We ran DFT-PBEsol on AuNiIn8 [C222, No. 21] (remark: doubtful: the k-mesh, or the interpolation on it, may be too coarse) and found that its N(E) within ~0.2 eV of E_F is 0.447 states/eV per atom.
When ordered Hf0.5Zr0.5 [P-6m2, No. 187] (under biaxial strain of -3% in the (0001) plane) is calculated with DFT-r2SCAN, the N(E) within ~0.2 eV of E_F is 0.811 states/eV per atom, the Fermi velocity averaged over the Fermi surface is 3.556 10⁵ m/s, the strain-induced change in total energy is 27.41 meV/atom and the mean biaxial stress (tension positive) is -6.418 GPa.
When Sr2CuO3 [Immm, No. 71] (-0.75% uniaxial strain parallel to [010]) is calculated with PBEsol+U, the N(E) within ~0.2 eV of E_F is 0.120 states/eV per atom.
When CoNiAl2 [P21, No. 4] (pressure: 9 GPa) is calculated with optB88-vdW, the N(E) within ~0.2 eV of E_F is 0.716 states/eV per atom.
When InBAsSb [Pm, No. 6] is calculated with DFT-r2SCAN, the N(E) within ~0.2 eV of E_F is 0.289 states/eV per atom.
When L12 ZrAl3 is calculated with DFT-PBE, the N(E) within ~0.2 eV of E_F is 0.457 states/eV per atom, the Fermi velocity averaged over the Fermi surface is 7.057 10⁵ m/s, the VRH shear modulus G is 65.85 GPa, the aggregate Young's modulus Y (VRH) is 162.9 GPa, the C11 is 178.1 GPa and the C12 is 65.57 GPa. As measured, ZrAl3 (phase not stated) has a Young's modulus of 196 GPa (phase of the measured sample not explicitly stated).
When GaBSb2 [R3m, No. 160] is calculated with DFT (LDA), the N(E) within ~0.2 eV of E_F is 0.049 states/eV per atom.
We ran DFT-PBEsol on BiO2 [P42/mnm] (at 2 GPa) and found that its N(E) within ~0.2 eV of E_F is 0.374 states/eV per atom.